ordered Mg0.25Cd0.25Zn0.5O (#6), 1 + 1 superlattice
functional: PBEsol+D3(BJ)
theoretical band gap E_g: 0.68 eV

M'-TaYO4
functional: DFT-PBEsol
average distance d_avg from Ta to the 4 nearest atoms: 1.930 angstrom

Sr2SeSO6 (#6), 1 + 1 superlattice
functional: revPBE+D3(BJ)
remark: doubtful
conduction-band effective mass: 0.94 m_e

ordered In0.5Al0.25Ga0.25As (#6), 1 + 1 superlattice
functional: MACE-MPA-0 (machine-learned potential)
volume: 26.6 Å^3/atom

GaTe, two-dimensional (2D) nanosheet
functional: PBE+D3(BJ)
ΔE_f: -0.24 eV per atom

orthorhombic PdSi
functional: DFT-PBE
average DOS within approximately ±0.4 eV of the Fermi level: 0.274 states/eV per atom

ScYO3 (#194)
functional: MACE-MPA-0 (machine-learned potential)
ΔE_f: -3.68 eV per atom

ordered In0.5Ga0.5Sb (#156), 3 + 3 superlattice
functional: AM05
theoretical band gap E_g: 0.00 eV
expt.: In0.5Ga0.5Sb (alloy, F-43m): band gap = 0.43 eV